Computed values

When an O atom (bonded to 3 In; 3.70 Å from the defect) at interstitial H (charge -1; as a hydroxyl; nearest metals Zn at 2.6 Å, In at 2.7 Å, In at 2.7 Å, Zn at 2.9 Å and In at 2.9 Å) in amorphous In-Ga-Zn-O (In:Ga:Zn = 2:1:2) is calculated with r2SCAN (remark: not checked against measurements; a learned potential made the glass; it may ionize in a larger cell; metals trap two of the electrons, and in HSE06 such forms are almost never as stable as charge +1; without the cell's charged background, about 0.2 eV higher per unit of positive charge; with the core hole its sign may differ), the initial-state O 1s binding-energy shift (relative to its element's mean in the defect-free film) is -0.51 eV and the initial-state O 1s binding-energy shift (relative to the same atom without the defect) is -0.13 eV.
We ran r2SCAN on an O atom (bonded to 1 In and 2 Ga; to 1 In and 3 Ga without the defect; 3.46 Å from the defect) at an O vacancy (charge 0; the missing O was bonded to 3 In and 1 Zn; nearest metals In at 1.4 Å, In at 2.0 Å, In at 2.7 Å, Zn at 2.7 Å and Ga at 3.1 Å) in amorphous InGaZnO4 cooled from the melt at 3 K/ps (remark: not checked against measurements; a learned potential made the glass; it may ionize in a larger cell; with the core hole its sign may differ) and found that its initial-state O 1s binding-energy shift (relative to its element's mean in the defect-free film) is -0.20 eV and its initial-state O 1s binding-energy shift (relative to the same atom without the defect) is 0.04 eV.
When an O atom (bonded to 2 Ga and 2 Zn; 3.55 Å from the defect) at an O vacancy holding one H (charge -1; as H on metal; the missing O was bonded to 2 In and 1 Ga; nearest metals Ga at 1.8 Å, In at 1.8 Å, In at 2.0 Å, Ga at 3.2 Å and Ga at 3.2 Å) in amorphous In-Ga-Zn-O (In:Ga:Zn = 1:3:2) is calculated with r2SCAN (remark: not checked against measurements; a learned potential made the glass; it may ionize in a larger cell; metals trap two of the electrons, and in HSE06 such forms are almost never as stable as charge +1; without the cell's charged background, about 0.2 eV higher per unit of positive charge; with the core hole its sign may differ), the initial-state O 1s binding-energy shift (relative to its element's mean in the defect-free film) is 0.52 eV and the initial-state O 1s binding-energy shift (relative to the same atom without the defect) is -0.16 eV.
We ran r2SCAN on an O atom (neighbours Zn at 1.93 Å (which has 4 O), Zn at 2.06 Å (4 O), Zn at 2.07 Å (4 O), In at 2.18 Å (5 O); 2.58 Å from the defect) at an O vacancy (charge +2; the missing O was bonded to 2 In and 2 Zn; nearest metals In at 2.2 Å, Zn at 2.3 Å, Zn at 2.4 Å, In at 2.5 Å and In at 3.4 Å) in amorphous In-Ga-Zn-O (In:Ga:Zn = 4:2:3) (remark: not checked against measurements; a learned potential made the glass; without the cell's charged background, about 0.2 eV higher per unit of positive charge; with the core hole its sign may differ) and found that its initial-state O 1s binding-energy shift (relative to its element's mean in the defect-free film) is 0.29 eV and its initial-state O 1s binding-energy shift (relative to the same atom without the defect) is 0.83 eV.
We ran r2SCAN on an O atom (bonded to 4 In; 3.74 Å from the defect) at an O vacancy holding two H (charge +2; as one H on metal and a hydroxyl; the missing O was bonded to 3 In; nearest metals In at 1.8 Å, In at 2.3 Å, In at 2.3 Å, In at 3.2 Å and In at 3.6 Å) in amorphous In-Ga-Zn oxide (In:Ga:Zn = 10:1:1) (remark: not checked against measurements; a learned potential made the glass; without the cell's charged background, about 0.2 eV higher per unit of positive charge; with the core hole its sign may differ) and found that its initial-state O 1s binding-energy shift (relative to its element's mean in the defect-free film) is 0.00 eV and its initial-state O 1s binding-energy shift (relative to the same atom without the defect) is 0.02 eV.
When an O atom (bonded to 3 In and 1 Zn; to 2 In and 1 Zn without the defect; 3.71 Å from the defect) at an O vacancy (charge 0; the missing O was bonded to 4 In; nearest metals In at 2.1 Å, In at 2.2 Å, In at 2.6 Å, In at 2.7 Å and Zn at 3.3 Å) in indium zinc oxide (amorphous, 5 In per 1 Zn) is calculated with r2SCAN (remark: not checked against measurements; a learned potential made the glass; the structure isn't a minimum in HSE06; with the core hole its sign may differ), the initial-state O 1s binding-energy shift (relative to its element's mean in the defect-free film) is -0.20 eV and the initial-state O 1s binding-energy shift (relative to the same atom without the defect) is -0.01 eV.
When an O atom (of a hydroxyl; neighbours Ga at 1.89 Å (which has 4 O), Ga at 1.99 Å (5 O); H at 0.985 Å; 0.98 Å from the defect) at interstitial H (charge +1; as a hydroxyl; nearest metals Ga at 2.4 Å, Ga at 2.5 Å, Ga at 2.8 Å, Ga at 3.3 Å and Ga at 3.3 Å) in a-Ga2O3 is calculated with r2SCAN (remark: not checked against measurements; a learned potential made the glass; includes a lasting rearrangement of the glass; without the cell's charged background, about 0.2 eV higher per unit of positive charge; with the core hole its sign may differ), the initial-state O 1s binding-energy shift (relative to its element's mean in the defect-free film) is 0.68 eV and the initial-state O 1s binding-energy shift (relative to the same atom without the defect) is 1.26 eV.
When an O atom (bonded to 2 In and 2 Zn; 3.24 Å from the defect) at an O vacancy (charge +2; the missing O was bonded to 2 In and 2 Zn; nearest metals In at 2.0 Å, Zn at 2.4 Å, In at 2.5 Å, Zn at 3.2 Å and Zn at 3.3 Å) in amorphous In-Ga-Zn-O (In:Ga:Zn = 1:1:2) is calculated with r2SCAN (remark: not checked against measurements; a learned potential made the glass; includes a lasting rearrangement of the glass; without the cell's charged background, about 0.2 eV higher per unit of positive charge; with the core hole its sign may differ), the initial-state O 1s binding-energy shift (relative to its element's mean in the defect-free film) is 0.13 eV and the initial-state O 1s binding-energy shift (relative to the same atom without the defect) is 0.23 eV.